Simulation summary

With r²SCAN+rVV10, we obtain for perovskite BaTiO3 with 1 Al_Ti and 1 Nb_Ti substitutions in 8 formula units (lowest-energy arrangement identified, zero stress, space group Cm (No. 8)) (remark: not checked against measurements) an average Ba bond length of 2.824 Å, a minimum Ba bond distance d_min of 2.750 Å, an effective coordination number of Ba of 11.9, a maximum barium offset with respect to its site in the ideal structure of 0.10 Å, an average Ti bond length of 1.963 Å and a minimum Ti bond distance d_min of 1.857 Å. Calculations on Ruddlesden-Popper Ba5Zr4O13 (stress-free, space group Ccce) with r²SCAN+rVV10 (remark: not checked against measurements; its symmetry isn't settled) yield an average Ba bond length of 2.924 Å, a minimum Ba bond distance d_min of 2.628 Å, an effective coordination number of Ba of 10.6, a maximum barium offset with respect to its site in the ideal structure of 0.06 Å, an average Zr bond length of 2.098 Å and a minimum Zr bond distance d_min of 2.088 Å. Calculations on perovskite-type BaTiO3 (P4mm structure, constrained to the LaNiO3 lattice in the (001) film plane) with r²SCAN+rVV10 (remark: not checked against measurements) yield an average Ba bond length of 2.788 Å, a minimum Ba bond distance d_min of 2.713 Å, an effective coordination number of Ba of 10.6, a maximum barium offset with respect to its site in the ideal structure of 0.27 Å, an average Ti bond length of 1.891 Å and a minimum Ti bond distance d_min of 1.795 Å. With r²SCAN+rVV10, we obtain for perovskite-type BaZrO3 in which 1 Ba are replaced by Bi and 1 Ba by K, per 8 formula units (Pm-symmetry configuration, lowest in energy of those found, stress σ = 0) (remark: not checked against measurements) an average Ba bond length of 2.922 Å, a minimum Ba bond distance d_min of 2.736 Å, an effective coordination number of Ba of 11.2, a maximum barium offset with respect to its site in the ideal structure of 0.20 Å, an average K bond length of 2.977 Å and a minimum K bond distance d_min of 2.886 Å. Calculations on a perovskite cell of 8 BaTiO3 units with co-substitution of 4 Ba by Sr and 4 Ti by Hf (one special quasirandom structure, stress-free, space group P1) with r²SCAN+rVV10 (remark: not checked against measurements) yield an average Ba bond length of 2.859 Å, a minimum Ba bond distance d_min of 2.670 Å, an effective coordination number of Ba of 11.4, a maximum barium offset with respect to its site in the ideal structure of 0.06 Å, an average Sr bond length of 2.789 Å and a minimum Sr bond distance d_min of 2.615 Å.